Calculated properties

With PET-OMat-S (machine-learned potential), we obtain for Pd3Cu3C2 [No. 155] a lowest zone-centre optic mode frequency (negative when imaginary) of 72.65 cm⁻¹. With PET-OMat-S (machine-learned potential), we obtain for Fe2RuV [No. 123] a lowest zone-centre optic mode frequency (negative when imaginary) of 165.6 cm⁻¹. With GGA-PBEsol, we obtain for GaPt2Ca2 [No. 71] a lowest zone-centre optic mode frequency (negative when imaginary) of 89.86 cm⁻¹. With GGA-PBEsol, we obtain for ZrHfSi2 [No. 123] (+2% uniaxial strain along [100]) a lowest zone-centre optic mode frequency (negative when imaginary) of 90.89 cm⁻¹.